First-principles data

Si(110), with one H on each top Si atom, reaction PH3 → PH2* + H* (opening one of the surface's Si-Si bonds), 1.25 nm² cell by r2SCAN+rVV10 => dTS(P–Si) of the bond formed in the reaction 2.25 Å, dTS(H–Si) of the bond formed in the reaction 2.18 Å, P–H separation at the saddle point for the bond that breaks 1.48 Å, Si-Si distance at the transition state, for a bond that the reaction breaks 3.80 Å, lower bound on the imaginary frequency of the transition state 371 cm⁻¹, ZPE correction to the transition-state energy, relative to the separated reactants 0.00 eV